First-principles data

compound	system	functional	remark	C_Q (e²qQ/h) of ²H [MHz]	quadrupole asymmetry parameter η
a-InGaO (In:Ga = 1:5)	H atom (neighbours Ga at 1.54 Å (which has 3 O), Ga at 1.93 Å (4 O); nearest O at 2.29 and 2.46 Å) at an O vacancy holding one H (charge -1; as H on metal; the missing O was bonded to 3 Ga; nearest metals Ga at 1.7 Å, Ga at 1.8 Å, Ga at 2.2 Å, In at 3.2 Å and Ga at 3.4 Å)	HSE06 on r²SCAN geometries	such values missed their lab check, which had only other elements; a learned potential made the glass; metals trap two of the electrons, and in HSE06 such forms are almost never as stable as charge +1	0.103	0.17
low-density amorphous InGaZnO4 (4.75 g/cm³)	H atom (neighbours Ga at 1.61 Å (which has 3 O), Zn at 1.95 Å (3 O); nearest O at 2.56 and 2.61 Å) at an O vacancy holding two H (charge 0; as two H on metals; the missing O was bonded to 2 In, 1 Ga and 1 Zn; nearest metals In at 2.0 Å, Ga at 2.3 Å, Zn at 2.6 Å, In at 2.6 Å and Zn at 3.5 Å)	r²SCAN	such values missed their lab check, which had only other elements; a learned potential made the glass; includes a lasting rearrangement of the glass	0.066	0.19